Calculations on the reaction N2H4* → 2 NH2* on Rh(111) precovered with 2.5 Me-amd per nm² (1.57 nm² cell, Me-amd: N,N'-dimethylacetamidinate) with RPBE//rev-vdW-DF2 (remark: the clean surface's cell may differ in width) yield an energy of the transition state less that on the clean surface, both relative to the gas of 0.93 eV. With optB88-vdW//rev-vdW-DF2, we obtain for the CH<sub>3</sub>CH(CH<sub>3</sub>)OH* → CH<sub>3</sub>CH(CH<sub>2</sub>)OH* + H* step on the (0001) facet of Ru precovered with 1.3 hfac per nm² (1.59 nm² cell, hfac: hexafluoroacetylacetonate) (remark: the same calculation in rev-vdW-DF2 missed its lab check on clean surfaces' barriers; the clean surface's cell may differ in width) an energy of the transition state less that on the clean surface, both relative to the gas of -0.61 eV. Calculations on the elementary step IrCl₃* → IrCl₂* + Cl* on Si-covered Ir(111) with 7.8 preadsorbed Si atoms per nm² (surface cell area 1.03 nm²) with optB88-vdW//rev-vdW-DF2 (remark: the same calculation in rev-vdW-DF2 missed its lab check on clean surfaces' barriers; the surface itself rearranges; the clean surface's value is doubtful) yield an energy of the transition state less that on the clean surface, both relative to the gas of -0.66 eV. Calculations on the reaction Mo(CH2CHCH2)Cp(CO)2* → Mo(CH2CHCH2)Cp(CO)* + CO* on Mo(321) precovered with 1.8 (Cp) per nm² (periodic surface cell of 1.67 square nanometres) with r2SCAN+rVV10//rev-vdW-DF2 (remark: the same calculation in rev-vdW-DF2 missed its lab check on clean surfaces' barriers; the clean surface was searched harder than the layer) yield an energy of the transition state less that on the clean surface, both relative to the gas of 0.46 eV.